{"compound": "bare amorphous HfO2", "system": "Cl atom (in Cl3Hf; bonded to Hf; Cl-Hf 2.35 Å) of reacted HfCl4 (split into Cl3Hf (on Hf and O) and Cl (on Hf)), coverage 0.84 per nm²", "method": "r2SCAN ΔSCF on r2SCAN+rVV10 geometries", "remark": "its lab check passed, but had no case like this; one small patch, and a learned potential made the glass; other products may be lower", "BE(Cl 2p3/2) relative to E_vac of the surface prior to adsorption (single-line experimental calibration) [eV]": 203.75}